Computed values

Q: What does r2SCAN+rVV10 give for a surface Zn atom (bonded to 2 F and O, and to F of the adsorbate; 1.2 Å below the adsorbate-free surface's top heavy atom; one of 2 alike) beside reacted ClF3 (split into ClF2 (on O and Zn) and F (on Zn)) on wurtzite ZnO(10-10) fluorinated to 11.9 F/nm² (adsorbate coverage of 0.75 per nm²) (remark: the surface is metastable, as it has a lower form; other products may be lower)?
A: The shortest Zn–F bond length is 1.90 angstrom, the maximum Zn–F bond length is 1.91 angstrom, the d(Zn–O) is 1.96 angstrom and the bond length between surface Zn and adsorbate F is 1.99 angstrom.